Simulation summary

With r2SCAN, we obtain for the Mössbauer hyperfine parameters of 193Ir in Ir₂ZnAl₈ (C2/m) an isomer shift against Ir metal (Ir) of 0.59 mm/s.
Calculations on the 193Ir Mössbauer spectrum of LaMgIrGe2 (I-4m2) with r2SCAN yield an isomer shift against Ir metal (Ir) of -0.46 mm/s.
With r2SCAN, we obtain for the 193Ir Mössbauer spectrum of Sc3Zr3IrTe2 (P-62m) an isomer shift against Ir metal (Ir) of 2.71 mm/s.
Calculations on the Mössbauer hyperfine parameters of 193Ir in YIrGe (P4/nmm) with r2SCAN yield an isomer shift against Ir metal (Ir) of -0.34 mm/s.
Calculations on the Mössbauer hyperfine parameters of 193Ir in La₃MgIr₂ (Ibam) with r2SCAN yield an isomer shift against Ir metal (Ir) of 3.03 mm/s.
Calculations on the Mössbauer hyperfine parameters of 193Ir in Hf₃Ir₂PdAl₃ (P6̄2m) with r2SCAN yield an isomer shift against Ir metal (Ir) of 1.62 mm/s.
Calculations on the 193Ir Mössbauer spectrum of LiZr3Ir4 (I4/mmm) with r2SCAN yield an isomer shift against Ir metal (Ir) of 1.26 mm/s.
With r²SCAN+rVV10, we obtain for the 193Ir Mössbauer spectrum of BaIrGeBi (P4/nmm) an isomer shift against Ir metal (Ir) of -0.44 mm/s.
With r2SCAN, we obtain for the Mössbauer hyperfine parameters of 193Ir in TiIrAuZn (P4mm) an isomer shift against Ir metal (Ir) of 0.70 mm/s.
Calculations on the 193Ir Mössbauer spectrum of Ni2IrSe6 (C2/m) with r²SCAN+rVV10 yield an isomer shift against Ir metal (Ir) of -0.48 mm/s.
With r2SCAN, we obtain for the Mössbauer hyperfine parameters of 193Ir in Sr₃IrN₃ (P6₃/m) an isomer shift against Ir metal (Ir) of 1.92 mm/s.
Calculations on the Mössbauer hyperfine parameters of 193Ir in ScIr₃Si₇ (R3̄c) with r2SCAN yield an isomer shift against Ir metal (Ir) of 0.54 mm/s.
With r2SCAN, we obtain for the 193Ir Mössbauer spectrum of CsTlIrF6 (P312) an isomer shift against Ir metal (Ir) of -1.85 mm/s.
Calculations on the 193Ir Mössbauer spectrum of SrIrAl2 (Cmcm) with r2SCAN yield an isomer shift against Ir metal (Ir) of 1.24 mm/s.
Calculations on the Mössbauer hyperfine parameters of 193Ir in Y₂MgIrO₆ (P2₁/c) with r2SCAN yield an isomer shift against Ir metal (Ir) of -1.01 mm/s.
Calculations on the Mössbauer hyperfine parameters of 193Ir in CeIr₂B₂ (Fddd) with r2SCAN yield an isomer shift against Ir metal (Ir) of 1.03 mm/s.
With r2SCAN, we obtain for the 193Ir Mössbauer spectrum of Zr5Ni2Ir (I4/mcm) an isomer shift against Ir metal (Ir) of 2.65 mm/s.
With r2SCAN, we obtain for the 193Ir Mössbauer spectrum of IrPd2Pt9 (P4/mmm) an isomer shift against Ir metal (Ir) of -0.68 mm/s.
Calculations on the Mössbauer hyperfine parameters of 193Ir in Co₅Ir₄ (I4/mmm) with r2SCAN yield an isomer shift against Ir metal (Ir) of 0.39 mm/s.
With r2SCAN, we obtain for the Mössbauer hyperfine parameters of 193Ir in RhIrPt₂ (P4mm) an isomer shift against Ir metal (Ir) of 0.12 mm/s.
With r2SCAN, we obtain for the Mössbauer hyperfine parameters of 193Ir in Sc₂IrPdGa₄ (Amm2) an isomer shift against Ir metal (Ir) of 0.34 mm/s.
Calculations on the Mössbauer hyperfine parameters of 193Ir in RuIrCu (P4/nmm) with r2SCAN yield an isomer shift against Ir metal (Ir) of 0.57 mm/s.
With r2SCAN, we obtain for the Mössbauer hyperfine parameters of 193Ir in Sr₂Ni₂Ir (Immm) an isomer shift against Ir metal (Ir) of 1.83 mm/s.
With r2SCAN, we obtain for the Mössbauer hyperfine parameters of 193Ir in InIrO₄ (P2₁/c) an isomer shift against Ir metal (Ir) of -0.18 mm/s.
Calculations on the 193Ir Mössbauer spectrum of NbNiIr2 (P4/mmm) with r2SCAN yield an isomer shift against Ir metal (Ir) of 0.81 mm/s.
With r2SCAN, we obtain for the Mössbauer hyperfine parameters of 193Ir in ZrNbMoIr (F4̄3m) an isomer shift against Ir metal (Ir) of 1.44 mm/s and a quadrupole splitting (Ir) of 0.00 mm/s.
Calculations on the Mössbauer hyperfine parameters of 193Ir in SrNiIrSn₂ (I4̄m2) with r2SCAN yield an isomer shift against Ir metal (Ir) of -0.46 mm/s.
Calculations on the Mössbauer hyperfine parameters of 193Ir in Zr₃NiIr₂Ga₃ (P6̄2m) with r2SCAN yield an isomer shift against Ir metal (Ir) of 1.38 mm/s.
With r2SCAN, we obtain for the Mössbauer hyperfine parameters of 193Ir in HfTaIr (Pmmn) an isomer shift against Ir metal (Ir) of 1.79 mm/s.
With r2SCAN, we obtain for the Mössbauer hyperfine parameters of 193Ir in Cu₃Ir₄O₁₂ (Im3̄) an isomer shift against Ir metal (Ir) of -0.87 mm/s.
Calculations on the 193Ir Mössbauer spectrum of Ti2Ni2IrPdAl2 (P-4m2) with r2SCAN yield an isomer shift against Ir metal (Ir) of 1.43 mm/s.
With r²SCAN+rVV10, we obtain for the 193Ir Mössbauer spectrum of Ba6IrP (P-31m) an isomer shift against Ir metal (Ir) of 3.15 mm/s.